A Cl atom (bonded to Si of the surface) of reacted MoO2Cl2 (split into ClMoO2 (on Si) and Cl (on Si)) on clean Si(100)-p(2×2) surface with asymmetric dimers (coverage 0.85 per nm²) was studied in HSE06 ΔSCF on r²SCAN+rVV10 geometries (remark: not checked against measurements; other products may be lower), where its ΔBE(Cl 2p3/2) vs. Cl bonded to Mo in MoO<sub>2</sub>Cl<sub>2</sub>(g) equals -2.54 eV.
A Cl atom (bonded to 2 In of the surface) of reacted BCl3 (split into BCl2 (on O) and Cl (on In)) on clean (111) facet of bixbyite-structured In<sub>2</sub>O<sub>3</sub> (coverage 0.56 per nm²) was studied in HSE06 ΔSCF on r²SCAN+rVV10 geometries (remark: not checked against measurements; other products may be lower), where its ΔBE(Cl 2p3/2) vs. Cl bonded to B in BCl<sub>3</sub>(g) equals -3.42 eV.
Within HSE06 ΔSCF on r²SCAN+rVV10 geometries, a Cl atom (bonded to Si, and to Hf of the surface; Cl-Si 2.37 Å, Cl-surface Hf 2.70 Å; one of 2 alike) of intact adsorbed Si2Cl6 on bare monoclinic-phase HfO<sub>2</sub> (-111) substrate (coverage 0.76 per nm²) (remark: not checked against measurements; at best metastable, as a reacted form is lower) is found to have a ΔBE(Cl 2p3/2) vs. Cl bonded to Si in Si<sub>2</sub>Cl<sub>6</sub>(g) of -2.79 eV.